## cubic BaTiO3 in No. 221, +2.4% biaxial strain in the (001) plane, other dimensions held
SCAN results
ΔE vs. the undeformed cell: 18.45 meV atom⁻¹
avg. in-plane stress (+ = tension): 9.367 GPa

## wurtzite InSb in No. 186, +1.5% uniaxial strain along [1-100]
DFT (LDA) results
ΔE vs. the undeformed cell: 1.342 meV atom⁻¹
axial stress under uniaxial loading (tensile positive): 0.884 GPa

## Ti2TaNbCo8 in No. 160, +4.5% uniaxial strain along [11-20]
MACE-MPA-0 (machine-learned potential) results
ΔE vs. the undeformed cell: 15.23 meV atom⁻¹
axial stress under uniaxial loading (tensile positive): 8.589 GPa

## In2GaSb3 in No. 44, -4.5% uniaxial strain along [010], other dimensions held
DFT (PBEsol) results
ΔE vs. the undeformed cell: 19.38 meV atom⁻¹
axial stress under uniaxial loading (tensile positive): -4.145 GPa

## InAlPSb in No. 25, -1.5% biaxial strain in the (010) plane
DFT (r2SCAN) results
ΔE vs. the undeformed cell: 4.809 meV atom⁻¹
avg. in-plane stress (+ = tension): -1.893 GPa

## Ti3VC2N2 in No. 166, +1.6% uniaxial strain along [0001]
PET-OMAD-S (machine-learned potential) results
ΔE vs. the undeformed cell: 2.624 meV atom⁻¹
axial stress under uniaxial loading (tensile positive): 5.668 GPa

## Rb5CuSe3 in P-62m, +3% biaxial strain in the (11-20) plane
DFT (PBE) results
ΔE vs. the undeformed cell: 3.704 meV atom⁻¹
avg. in-plane stress (+ = tension): 0.463 GPa

## Si in No. 12, +1.6% biaxial strain in the (001) plane, other dimensions held
modified Tersoff (force field) results
ΔE vs. the undeformed cell: 6.936 meV atom⁻¹
avg. in-plane stress (+ = tension): 3.218 GPa

## K4SrSe2F2 in P4/mmm, +2.4% uniaxial strain along [001], other dimensions held
DFT (LDA) results
ΔE vs. the undeformed cell: 0.322 meV atom⁻¹
axial stress under uniaxial loading (tensile positive): 0.115 GPa

## Ba3SnO4, ultrathin sheet, +1% uniaxial strain along a shortest lattice vector
CHGNet 0.3.0 (machine-learned potential) results
remark: doubtful: it relaxed to a cell whose proportions differ from the given one's by over 8%
ΔE vs. the undeformed cell: 0.401 meV atom⁻¹
uniaxial stress (tension positive): 0.262 N/m

## In8P7As in No. 146, -2.4% uniaxial strain along [0001]
DFT (r2SCAN) results
ΔE vs. the undeformed cell: 4.223 meV atom⁻¹
axial stress under uniaxial loading (tensile positive): -2.327 GPa

## CoAl2O4 in Fd-3m, +2.4% biaxial strain in the (001) plane
rigid-ion Morse (force field) results
ΔE vs. the undeformed cell: 6.658 meV atom⁻¹
avg. in-plane stress (+ = tension): 4.596 GPa

## InGaS2 in No. 164, +0.75% biaxial strain in the (0001) plane
PBE+D3(BJ) results
ΔE vs. the undeformed cell: 0.778 meV atom⁻¹
avg. in-plane stress (+ = tension): 0.778 GPa

## h-BN, -2% uniaxial strain along [1-100]
DFT (LDA) results
ΔE vs. the undeformed cell: 9.949 meV atom⁻¹
axial stress under uniaxial loading (tensile positive): -17.94 GPa

## Y3In5N8 in No. 35, -1.2% biaxial strain in the (001) plane
DFT (LDA) results
ΔE vs. the undeformed cell: 4.740 meV atom⁻¹
avg. in-plane stress (+ = tension): -4.674 GPa

## Lu3Mn3Ga2Si in No. 174, -3% biaxial strain in the (0001) plane, other dimensions held
PET-OMat-S (machine-learned potential) results
ΔE vs. the undeformed cell: 18.36 meV atom⁻¹
avg. in-plane stress (+ = tension): -5.676 GPa

## MoSeTe, ultrathin sheet, -1.2% biaxial strain in its plane
DFT (r2SCAN) results
ΔE vs. the undeformed cell: 3.833 meV atom⁻¹
mean normal membrane stress (tension positive): -1.528 N/m

## Sb2Se2Te, ultrathin sheet, +4.5% biaxial strain in its plane
DFT (PBE) results
ΔE vs. the undeformed cell: 28.77 meV atom⁻¹
mean normal membrane stress (tension positive): 3.183 N/m

## AlIn2GaO6 in No. 146, -4.5% biaxial strain in the (0001) plane
MACE-MPA-0 (machine-learned potential) results
ΔE vs. the undeformed cell: 57.17 meV atom⁻¹
avg. in-plane stress (+ = tension): -18.93 GPa

## Zr2InC MAX phase, -1.5% biaxial strain in the (0001) plane
MACE-MPA-0 (machine-learned potential) results
ΔE vs. the undeformed cell: 7.177 meV atom⁻¹
avg. in-plane stress (+ = tension): -4.261 GPa

## SnSi2Ge3 in No. 44, -3% uniaxial strain along [010], other dimensions held
DFT (PBEsol) results
ΔE vs. the undeformed cell: 10.08 meV atom⁻¹
axial stress under uniaxial loading (tensile positive): -4.594 GPa

## Zr3N in No. 167, -1.5% biaxial strain in the (0001) plane
PBE+rVV10L results
remark: doubtful: it includes the strain energy of another functional's geometry
ΔE vs. the undeformed cell: 12.90 meV atom⁻¹

## GeSb2S4 in R3m, +0.5% uniaxial strain along [0001]
r2SCAN+rVV10 results
ΔE vs. the undeformed cell: 0.048 meV atom⁻¹
axial stress under uniaxial loading (tensile positive): 0.134 GPa

## Ti4Ta3VC8 in No. 12, -1.2% uniaxial strain along [001]
DFT (r2SCAN) results
ΔE vs. the undeformed cell: 2.431 meV atom⁻¹
axial stress under uniaxial loading (tensile positive): -6.200 GPa

## TaNbTiN3 in No. 187, +2% uniaxial strain along [11-20]
PET-OMat-S (machine-learned potential) results
ΔE vs. the undeformed cell: 5.712 meV atom⁻¹
axial stress under uniaxial loading (tensile positive): 8.582 GPa

## WMoSe4, sheet, +4.5% biaxial strain in its plane
SevenNet-0 (machine-learned potential) results
ΔE vs. the undeformed cell: 49.61 meV atom⁻¹
mean normal membrane stress (tension positive): 5.074 N/m

## ZrTiGe2 in No. 51, +2% biaxial strain in the (001) plane, other dimensions held
MACE-MPA-0 (machine-learned potential) results
remark: doubtful
ΔE vs. the undeformed cell: 15.05 meV atom⁻¹
avg. in-plane stress (+ = tension): 6.323 GPa

## GaAlNP in No. 25, -1% biaxial strain in the (010) plane
MACE-MPA-0 (machine-learned potential) results
ΔE vs. the undeformed cell: 1.714 meV atom⁻¹
avg. in-plane stress (+ = tension): -1.772 GPa

## K2NaAlF6 in Fm-3m, +0.75% biaxial strain in the (111) plane
MACE-MPA-0+D3(BJ) (machine-learned potential) results
ΔE vs. the undeformed cell: 0.431 meV atom⁻¹
avg. in-plane stress (+ = tension): 0.668 GPa

## SiGe in No. 13, +4.5% biaxial strain in the (001) plane
PET-MAD-S 1.6 (machine-learned potential) results
ΔE vs. the undeformed cell: 33.16 meV atom⁻¹
avg. in-plane stress (+ = tension): 6.411 GPa

## LiNbO3-type MnTiO3, -3% biaxial strain in the (0001) plane
MACE-MPA-0 (machine-learned potential) results
ΔE vs. the undeformed cell: 21.31 meV atom⁻¹
avg. in-plane stress (+ = tension): -9.987 GPa

## Ge3SiO8 in No. 5, -1.6% biaxial strain in the (010) plane
PET-MAD-S 1.6+D3(BJ) (machine-learned potential) results
ΔE vs. the undeformed cell: 1.074 meV atom⁻¹
avg. in-plane stress (+ = tension): -0.766 GPa